First-principles data

[SevenNet-l3i5 (machine-learned potential)] AlAsGa₃Sb₃ (space group R3m, rhombohedral), Sb(As)[0], relative to the pure elements, supercell of 32 atoms: formation enthalpy = 0.53 eV
[DFT-r2SCAN] O3-CrNaO₂, V(Na)[0], relative to the pure elements, supercell of 28 atoms (remark: not the ground state; doubtful): formation enthalpy = 2.57 eV
[PET-OMAD-S (machine-learned potential)] α-Al₃Y, V(Al)[0], Y-rich case, periodic cell with 24 atoms: formation enthalpy = 0.83 eV
[DFT-PBEsol] In₇Te₁₀ (space group R32, rhombohedral), V(In)[0] (site 3 of 3), In-rich case, periodic cell with 34 atoms: formation enthalpy = 1.93 eV
[DFT-PBEsol] GeSi₂ (space group C2/m, monoclinic), V(Ge)[0], -3% equibiaxial strain in (001) ∥ cubic {311}, supercell size: 36 atoms, μ at the Ge-rich limit: formation enthalpy = 2.52 eV
[PBE+D3(BJ)] NbWMo2S8 (space group P1), neutral H interstitial, 24-atom cell, from the pure elements: formation enthalpy = -0.23 eV
[DFT-PBE] CSnTi₂ MAX phase, V(Sn)[0], relative to the pure elements, supercell of 32 atoms: formation enthalpy = 1.71 eV
[DFT-PBEsol] calcite CCaO₃ (space group R3̄c, rhombohedral), V(C)[0], relative to the pure elements, supercell of 30 atoms: formation enthalpy = 6.66 eV